DFT results

Calculations on SrPdCl<sub>6</sub> in R-3m with r²SCAN yield a density of 3.068 g/cm³, an avg. NN distance r<sub>NN</sub> of 2.413 angstrom, an a of 10.17 angstrom, a cell parameter along the c axis of 7.369 angstrom and an average distance from the Cl site to the atoms in its nearest-neighbour shell of 2.331 angstrom.
Calculations on CoNi<sub>3</sub>Al<sub>8</sub> in Pm-3m with r²SCAN yield a density of 4.188 g/cm³, an avg. NN distance r<sub>NN</sub> of 2.426 angstrom, an a of 5.633 angstrom, a Co–neighbour distance averaged over the 8 closest atoms of 2.420 angstrom and a Ni–neighbour distance averaged over the 8 closest atoms of 2.446 angstrom.
Calculations on CsBeP in P-6m2 with r²SCAN yield a density of 3.929 g/cm³, an avg. NN distance r<sub>NN</sub> of 2.679 angstrom, an a of 3.786 angstrom, a cell parameter along the c axis of 5.885 angstrom and a mean distance d<sub>avg</sub> of the 12 nearest atoms from the Cs site of 3.666 angstrom.
With r²SCAN, we obtain for SiGeSb in P-3m1 a density of 4.006 g/cm³, an avg. NN distance r<sub>NN</sub> of 2.440 angstrom, an a of 3.997 angstrom, a cell parameter along the c axis of 13.33 angstrom and a mean distance d<sub>avg</sub> of the 4 nearest atoms from the Si site of 2.530 angstrom.
Calculations on Ta<sub>3</sub>W<sub>2</sub>Ru in Cmm2 with r²SCAN yield a density of 17.00 g/cm³, an avg. NN distance r<sub>NN</sub> of 2.693 angstrom, an a of 3.212 angstrom, a length of lattice vector b of 4.623 angstrom, a cell parameter along the c axis of 13.31 angstrom and a mean distance d<sub>avg</sub> of the 8 nearest atoms from the Ru site of 2.738 angstrom.
Calculations on Li2H6S3O in Cm with HSE06+D3 yield a density of 1.318 g/cm³, an avg. NN distance r<sub>NN</sub> of 1.380 angstrom, an a of 8.581 angstrom, a length of lattice vector b of 9.753 angstrom, a cell parameter along the c axis of 4.161 angstrom and a conventional unit cell angle β of 107.0 deg.
Calculations on Ta<sub>2</sub>Mn in P2<sub>1</sub>/m with r²SCAN yield a density of 14.80 g/cm³, an avg. NN distance r<sub>NN</sub> of 2.529 angstrom, an a of 2.834 angstrom, a length of lattice vector b of 4.378 angstrom, a cell parameter along the c axis of 7.541 angstrom and a conventional unit cell angle β of 90.93 deg.
With r²SCAN, we obtain for Ca2TeCl2 in P-3m1 a density of 3.277 g/cm³, an avg. NN distance r<sub>NN</sub> of 2.896 angstrom, an a of 4.512 angstrom, a cell parameter along the c axis of 8.010 angstrom and a mean distance d<sub>avg</sub> of the 7 nearest atoms from the Ca site of 3.038 angstrom.